Calculated properties

At the PBEsol level, a (101)-oriented film of Ag2Cu3 (about 8 Å thick, with Ir for the outermost Ag) shows a density of states within about 0.2 eV of the Fermi level of 0.588 states/eV per atom.
According to mBEEF, the (110) Pt5Al surface (P4/mmm) (3.9 Å film) (remark: doubtful: it includes the strain energy of another functional's geometry) has a surface energy of 1.96 J/m2.